First-principles data

Q: What does GGA-PBEsol give for PuRh$_{3}$ [Pm$\bar{3}$m] ((110) in-plane biaxial strain of +1%)?
A: The density of states within about 0.2 eV of the Fermi level is 4.242 states/eV per atom, the mean Fermi velocity is 1.030 10⁵ m/s, the energy relative to the unstrained cell is 3.048 meV/atom and the mean in-plane stress, positive in tension is 3.283 GPa.